Li₂GeSiO₅ [P1], gap: G0W0 by the Bethe-Salpeter equation (on r2SCAN's bands) -> BSE-calculated electron–hole binding energy of the lowest-lying spin-singlet exciton 1.418 eV, E(first bright exciton) − E(S1) 0.000 meV, energy spacing from the lowest singlet exciton (S1) to the first nondark one 0.000 meV, total oscillator strength f_tot of the first bright exciton 0.69 per nm³, first bright exciton's oscillator strength in its most strongly absorbed polarisation 2.1 per nm³, singlet–triplet energy gap ΔEST 418.7 meV
Hg₂MoO₄ [P2/c] by the Bethe-Salpeter equation (on r2SCAN's bands) -> BSE-calculated electron–hole binding energy of the lowest-lying spin-singlet exciton 0.309 eV, E(first bright exciton) − E(S1) 0.000 meV, energy spacing from the lowest singlet exciton (S1) to the first nondark one 0.000 meV
YBiNb₂O₈ [P2] by the Bethe-Salpeter equation (on r2SCAN's bands) -> BSE-calculated electron–hole binding energy of the lowest-lying spin-singlet exciton 0.424 eV, E(first bright exciton) − E(S1) 0.000 meV, total oscillator strength f_tot of the first bright exciton 0.93 per nm³, first bright exciton's oscillator strength in its most strongly absorbed polarisation 2.8 per nm³, singlet–triplet energy gap ΔEST 63.7 meV
RbSnF₃ [Pnma] by the Bethe-Salpeter equation (on r2SCAN's bands) -> BSE-calculated electron–hole binding energy of the lowest-lying spin-singlet exciton 1.181 eV, E(first bright exciton) − E(S1) 102 meV, energy spacing from the lowest singlet exciton (S1) to the first nondark one 102 meV, total oscillator strength f_tot of the first bright exciton 3.67 per nm³, first bright exciton's oscillator strength in its most strongly absorbed polarisation 11.0 per nm³, singlet–triplet energy gap ΔEST 1055.1 meV